Calculated properties

formula; symmetry; system; theory; remark; result
zinc metavanadate; C2, #5; Hf_{V} defect, 1 in 8; PBE+U; -; "net spin moment of the cell 0.998 μB; largest spin moment on one atom 0.395 μB"
Na2LiGaAs2; Cmce; Sn substituting for As (site 1 of 2), 1 in 8; hybrid DFT (HSE06); doubtful: a missing or small moment may come from starting with too little spin, or none; "calculated widest gap near the Fermi level 0.818 eV; calculated gap between filled and empty levels 0.000 eV; net spin moment of the cell 0.000 μB; largest spin moment on one atom 0.000 μB"
Al₃As₂Sb(100) slab; I-4m2, #119; 4.2 Å film; SevenNet-l3i5 (machine-learned potential); -; surface energy 0.50 J/m²
P-gold monobromide; -; two-dimensional structure, 1 layer; PBE+D3(BJ); -; electron affinity 3.39 eV